triclinic chromium oxide (Cr19O48) (P-1)
functional: r²SCAN+U
ρ: 2.80 g/cc
formation energy with respect to competing phases: 41 meV per atom

tetragonal intermetallic VGaAl2 (I4/mmm)
functional: r²SCAN+rVV10
elastic shear modulus: 108 GPa
modulus of elasticity: 255 GPa

monoclinic copper molybdenum oxide (Cu5Mo4O12) (C2/m), (11-1)-oriented surface
functional: DFT (r2SCAN)
surface energy: 0.81 J/m^2

tetragonal Al4InMg7Cu4Se16 (P-4)
functional: DFT (r2SCAN)
volume: 24.3 Å³/atom